DFT results

| compound | space group | functional | remark | mixing enthalpy with respect to R3̄c LaCoO₃ and R3̄c LaCrO₃ [meV per atom] |
|---|---|---|---|---|
| rhombohedral La₂CrCoO₆ | R3̄, rhombohedral | PBEsol+U | doubtful: it includes the strain energy of another functional's geometry | 21.31 |